Simulation summary

MgAl2O4 (100) on TiAl (110) by r²SCAN+rVV10 (remark: this method missed its lab check) → bulk static ε_r of the film material along the surface normal 7.88, bulk ε_∞,zz of the film material (z along the film normal) 2.94